crystal	symmetry	case	functional	remark	result
NbN	Fm-3m	in shear on (001) along [110], other stresses relaxed	RPBE	in r2SCAN the structure is unstable, or nearly so, even before it's strained	true shear stress (at 17.5% shear strain) 10.3 GPa; true shear stress (at 21% shear strain) 11.9 GPa; true shear stress (at 24.5% shear strain) 14.2 GPa; true shear stress (at 28% shear strain) 16.9 GPa; true shear stress (at 31.5% shear strain) 20.1 GPa; true shear stress (at 35% shear strain) 23.2 GPa
bare Ru(0001) versus amorphous Ta2O5 with 4.7 OH per nm²	-	initial uptake of bis(ethylcyclopentadienyl)ruthenium with no inhibitor, precursor at 10 Pa	transition-state theory on r2SCAN+rVV10 (no better than guessing on published processes)	this method missed its lab check on sticking probabilities; first steps on ideal surfaces, not a film's selectivity; one patch of a glass that a learned potential made; the slab has a lower form; this approach missed its lab check on selectivity; uptake on Ru(0001) may be too high	log10 of the uptake rate on Ru(0001) over that on Ta2O5 (250 °C) 8.6; log10 of the uptake rate on Ru(0001) over that on Ta2O5 (350 °C) 8.0
gas-phase dissociative ionization e⁻ + c-C4H2F4 → C4H2F3 (SMILES F[C]1C=CC1(F)F) + F⁺ + 2 e⁻	-	parent molecule: 3,3,4,4-tetrafluorocyclobutene	PBE0-D3(BJ)//ωB97X-D3(BJ)	-	thermochemical threshold energy at 0 K 22.13 eV
amorphous InGaO_x (In/Ga = 2/1)	-	O atom (bonded to 3 In at 2.02 to 2.14 Å), defect-free, quenched sample 1	LAK on r2SCAN geometries	such values missed their lab check; a learned potential made the glass	quadrupole coupling C_Q of ¹⁷O 3.08 MHz